Simulation summary

glassy CaMgSi₂O₆, reaction Si-O + NH3 → Si-NH2 + H-O of one molecule with one Si-O bond, single site chosen for a low-energy product: bond length 1.65 Å, Si under attack bound to 4 O, departing O bound to 1 Si and 2 Mg with angles of 113° and 125° to that bond by r2SCAN+rVV10 (remark: a learned potential made the glass) → zero-point energy correction to the transition-state energy relative to the free gas and the empty glass 0.09 eV
Ge(100)-(2×1):H, one H per surface dimer atom, reaction Ge-H* + ZnEt2 → Ge-Et* + ZnHEt (ligand's swap with surface hydrogen), 1.28 nm² simulation cell by r2SCAN+rVV10 → change in activation energy on including ZPE, with the adsorbed state as the initial state -0.03 eV, ZPE(TS) − ZPE(separated reactants) -0.03 eV, ZPE contribution to the adsorption energy of the precursor state before reaction 0.00 eV, zero-point correction to ΔE_rxn, from the separated reactants to the separated products 0.00 eV